Calculated properties

compound	space group	case	method	energy relative to the unstrained cell [meV/atom]	uniaxial stress, positive in tension [GPa]
Mn2Cu2AsSb	P2_1/m, no. 11	-3% axial strain in the [100] direction	SevenNet-0 (machine-learned potential)	2.068	-1.362